First-principles data

We ran r2SCAN+rVV10 on the (001) surface plane of TaNiB (Cmcm) (9.1 Å thick) and found that its E$_{vac}$ − E$_{F}$ is 4.51 eV.

When the (0001) surface of TaW2Mo2 (R-3m) (13.7 Å film) is calculated with HSE03, the E$_{vac}$ − E$_{F}$ is 4.07 eV.

We ran LDA on the (110) surface of Sc3Pd2Zn (P4/mmm) (9.3 Å film) and found that its E$_{vac}$ − E$_{F}$ is 3.22 eV.

We ran r²SCAN on the (100) surface plane of Mn$_{4}$CuO$_{8}$ (C2/m) (11.3 Å thick) and found that its E$_{vac}$ − E$_{F}$ is 4.27 eV.

We ran r2SCAN+SOC on the (100) surface plane of BaRhIrSn$_{2}$ (P4/nmm) (9.2 Å thick) and found that its E$_{vac}$ − E$_{F}$ is 3.59 eV.

When the (10$\bar{1}$0) surface plane of Ba$_{2}$Pd$_{6}$CuP (R$\bar{3}$m) (7.8 Å thick) is calculated with r²SCAN, the E$_{vac}$ − E$_{F}$ is 3.56 eV.

We ran HSE12s on a (001)-cut slab of Zn$_{3}$In (~8 Å thick) and found that its E$_{vac}$ − E$_{F}$ is 4.34 eV.

When the (100) surface plane of Ga$_{3}$NPAs (Imm2) (7.4 Å thick) is calculated with PBEsol, the E$_{vac}$ − E$_{F}$ is 4.78 eV.

We ran WC on the (10-10) surface of La3MnGa3Ge2 (P-62m) (18.7 Å film) (remark: not the ground state) and found that its E$_{vac}$ − E$_{F}$ is 2.44 eV.

When the (100) surface of WAlO4 (Cmmm) (15.9 Å film) is calculated with r2SCAN+SOC, the E$_{vac}$ − E$_{F}$ is 7.09 eV.

We ran PBEsol on the (11$\bar{2}$0) surface plane of Ta$_{4}$CN$_{3}$ (P$\bar{6}$m2) (5.9 Å thick) and found that its E$_{vac}$ − E$_{F}$ is 4.43 eV.

We ran LDA on the (10-10) surface of CoSn (P63/mmc) (6.7 Å film) and found that its E$_{vac}$ − E$_{F}$ is 4.33 eV.